DFT results

Within r²SCAN, W$_2$CrReB$_4$ (#25) is found to have a net spin moment of 0.00 μ_B/atom.

α-dimanganese silicate (double counting: following, kelvin: 600) was studied in PBEsol+DMFT at 600 K, where its DMFT magnetic-ion character of the band-edge states (lesser of the two edge values, 0 if there is no gap or a broad band defines it) equals 0.0 %.

TaMoO4 (P2/c) was studied in r²SCAN, where its largest atom-resolved magnetic moment equals 1.52 μB and its magnetic polarization J equals 0.00 T.

KLiMn2O4 (Immm) was studied in r2SCAN+U+rVV10, where its net spin moment equals 0.00 μ_B/atom.

Zr$_2$FeCo$_3$Si$_4$ (#115) was studied in r²SCAN, where its ρ$_{calc}$ equals 6.55 g/cm^3, its decomposition energy ΔE$_d$ (compound minus competing phases) equals 14 meV/atom, its cohesive energy per atom equals 5.58 eV/atom and its Fermi-level density of states equals 0.40 per eV per atom.

Within the free ion's multiplets, europium(II) carbodiimide (#58) is found to have a μ$_{eff}$ (free f ion, 300 K) of 7.9 μB.

Cu$_3$Mo$_2$Cl$_9$ (#8) was studied in r²SCAN, where its largest atom-resolved magnetic moment equals 1.70 μB and its magnetic polarization J equals 0.00 T.

Within r2SCAN+rVV10, NaNi2F6 (C2) is found to have a ρ$_{calc}$ of 3.96 g/cm^3, a decomposition energy ΔE$_d$ (compound minus competing phases) of 18 meV/atom and a cohesive energy per atom of 4.14 eV/atom.